DFT-r2SCAN gives Zr3Pd4P4 (Immm, orthorhombic) an electrons per atom (filled shells, Zr 4d) of 3.0, a band centre from the Fermi level (filled shells, Zr 4d) of -3.04 eV, an electrons per atom (filled shells, Pd 4d) of 9.1, a band centre from the Fermi level (filled shells, Pd 4d) of -4.09 eV, an electrons per atom (filled shells, P 3p) of 3.8 and a band centre from the Fermi level (filled shells, P 3p) of -4.60 eV.
DFT-r2SCAN predicts that SrLaAuZn (P4mm) has an electrons per atom (filled shells, Zn 3d) of 10 and a band centre from the Fermi level (filled shells, Zn 3d) of -7.24 eV.
DFT-r2SCAN predicts that La2MnC4 (Ibam, orthorhombic) has an electrons per atom (filled shells, La 5d) of 1.9, a band centre from the Fermi level (filled shells, La 5d) of -3.12 eV, an electrons per atom (filled shells, La 4f) of 0.2, a band centre from the Fermi level (filled shells, La 4f) of -2.36 eV, an electrons per atom (filled shells, Mn 3d) of 5.6 and a band centre from the Fermi level (filled shells, Mn 3d) of -2.71 eV.
r2SCAN+rVV10 gives La6Bi2SbSe3 (C2/m) an electrons per atom (filled shells, La 5d) of 2.0, an electrons per atom (filled shells, La 4f) of 0.2, a band centre from the Fermi level (filled shells, La 4f) of -2.00 eV, an electrons per atom (filled shells, Bi 6s) of 1.5, a band centre from the Fermi level (filled shells, Bi 6s) of -10.78 eV and an electrons per atom (filled shells, Bi 6p) of 3.6.
r2SCAN+rVV10 gives C4H12BN (P-1, triclinic) an electrons per atom (filled shells, C 2p) of 3.1, a band centre from the valence band top (filled shells, C 2p) of -3.71 eV, an electrons per atom (filled shells, H 1s) of 0.7, a band centre from the valence band top (filled shells, H 1s) of -3.87 eV, an electrons per atom (filled shells, B 2p) of 2.3 and a band centre from the valence band top (filled shells, B 2p) of -1.59 eV.
r2SCAN+rVV10 gives CaCd3I8 (R-3m, rhombohedral) an electrons per atom (filled shells, Cd 4d) of 10, a band centre from the valence band top (filled shells, Cd 4d) of -7.63 eV, an electrons per atom (filled shells, I 5p) of 5.6 and a band centre from the valence band top (filled shells, I 5p) of -1.33 eV.
r2SCAN+rVV10 predicts that CsPaH2Cl8 (P-1) has an electrons per atom (filled shells, Cs 5p) of 6.0, a band centre from the valence band top (filled shells, Cs 5p) of -5.66 eV, an electrons per atom (filled shells, Pa 6d) of 2.5, an electrons per atom (filled shells, Pa 5f) of 1.6, a band centre from the valence band top (filled shells, Pa 5f) of -0.93 eV and an electrons per atom (filled shells, H 1s) of 0.4.
DFT-r2SCAN predicts that LaMoB3 (P2_1/m, monoclinic) has an electrons per atom (filled shells, B 2p) of 2.4 and a band centre from the Fermi level (filled shells, B 2p) of -4.59 eV.
DFT-r2SCAN gives La3CoGa3Ge2 (P-62m, hexagonal) an electrons per atom (filled shells, Ge 4p) of 2.8 and a band centre from the Fermi level (filled shells, Ge 4p) of -2.05 eV.
r2SCAN+rVV10 predicts that Ba2Cd2As3 (C2/m, monoclinic) has an electrons per atom (filled shells, Ba 5p) of 6.0, a band centre from the valence band top (filled shells, Ba 5p) of -13.56 eV, an electrons per atom (filled shells, Cd 4d) of 10, a band centre from the valence band top (filled shells, Cd 4d) of -8.98 eV, an electrons per atom (filled shells, As 4s) of 1.8 and a band centre from the valence band top (filled shells, As 4s) of -10.38 eV.
DFT-r2SCAN gives Rb3ScCr2S6 (C2/m) an electrons per atom (filled shells, Rb 4p) of 6.0, a band centre from the valence band top (filled shells, Rb 4p) of -11.19 eV, an electrons per atom (filled shells, Sc 3d) of 1.6, an electrons per atom (filled shells, Cr 3d) of 4.6, a band centre from the valence band top (filled shells, Cr 3d) of -1.78 eV and an electrons per atom (filled shells, S 3p) of 4.9.
DFT-r2SCAN gives Y3Pt4In7 (C2/m, monoclinic) an electrons per atom (filled shells, Y 4d) of 1.9, a band centre from the Fermi level (filled shells, Y 4d) of -2.45 eV, an electrons per atom (filled shells, Pt 5d) of 9.0, a band centre from the Fermi level (filled shells, Pt 5d) of -3.42 eV, an electrons per atom (filled shells, In 5s) of 1.1 and a band centre from the Fermi level (filled shells, In 5s) of -6.13 eV.
DFT-r2SCAN predicts that RbKHgF6 (P3m1, trigonal) has an electrons per atom (filled shells, F 2p) of 5.6 and a band centre from the valence band top (filled shells, F 2p) of -1.76 eV.
r2SCAN+U+rVV10 predicts that Rb2MnSnBr6 (Fm-3m, cubic) has an electrons per atom (filled shells, Sn 5p) of 1.5, an electrons per atom (filled shells, Br 4p) of 5.6 and a band centre from the valence band top (filled shells, Br 4p) of -2.61 eV.
DFT-r2SCAN predicts that SrIr (Cmcm, orthorhombic) has an electrons per atom (filled shells, Ir 5d) of 8.3 and a band centre from the Fermi level (filled shells, Ir 5d) of -2.53 eV.
DFT-r2SCAN predicts that CaLa2Ru (R-3m, rhombohedral) has an electrons per atom (filled shells, La 5d) of 2.2, a band centre from the Fermi level (filled shells, La 5d) of -1.60 eV, an electrons per atom (filled shells, La 4f) of 0.2, a band centre from the Fermi level (filled shells, La 4f) of -1.55 eV, an electrons per atom (filled shells, Ru 4d) of 7.5 and a band centre from the Fermi level (filled shells, Ru 4d) of -1.81 eV.